Calculated properties

Within HSE06 hybrid DFT, cubic Zn₄Pd₃NiAs₄ (space group P4̄3m) (remark: doubtful) is found to have an E_mix (ref. NiZnAs and PdZnAs, both F4̄3m) of -7.588 meV/atom.